Calculated properties

compound; system; theory; remark; standard deviation of the whole ESR pattern from In, Ga and H hyperfine splittings [mT]; standard deviation of the whole ESR pattern from In, Ga and H hyperfine splittings (without the nucleus that adds most) [mT]; participation ratio of the spin (as a share of a cell of about 170 atoms)
amorphous InGaZnO4 of low density (4.75 g/cm³); "O vacancy (charge +1; the missing O was bonded to 2 In and 1 Ga; nearest metals Ga at 1.8 Å, In at 2.3 Å, In at 2.6 Å, Zn at 2.7 Å and Ga at 3.1 Å)"; HSE06 on r2SCAN geometries; "not checked against measurements; a learned potential made the glass; this form is never the stable one in HSE06"; 77.5; 30.4; 0.035